With PBEsol on HSE06 geometries, we obtain for the point defect N_{i} in wurtzite gallium nitride (charge 0, spin 1/2, about Cs symmetry, nucleus: Ga with 4 N at 1.90 to 1.93 Å, 1.9 Å from the atom with the most spin) a ⁶⁹Ga quadrupolar coupling constant C_Q of 12.8 MHz and a spin-up minus spin-down electron count in the atom's Voronoi cell of 0.008 electrons.

With DD-PBE0 on HSE06 geometries, we obtain for Cr on Ga's site in beta-Ga2O3 (space group C2/m) (charge +1, spin 1, on the Ga site with 6 O at a mean 2.00 Å, about Cs symmetry, nucleus: Ga with 4 O at 1.82 to 1.89 Å, 3.32 Å from the atom with the most spin, mean of 2 alike) a ⁶⁹Ga quadrupolar coupling constant C_Q of 23.5 MHz and a spin-up minus spin-down electron count in the atom's Voronoi cell of 0.003 electrons.

With DD-PBE0 on HSE06 geometries, we obtain for the Al_{Ga}–Zn_{Ga} complex in IGZO (InGaZnO4) (space group P2/m, #10) (Ga and Zn ordered in rows, charge 0, spin 1/2, about Cs symmetry, nucleus: Ga with 5 O at 1.88 to 2.19 Å, 4.06 Å from the atom with the most spin, mean of 2 alike) a ⁶⁹Ga quadrupolar coupling constant C_Q of 11.7 MHz and a spin-up minus spin-down electron count in the atom's Voronoi cell of 0.000 electrons.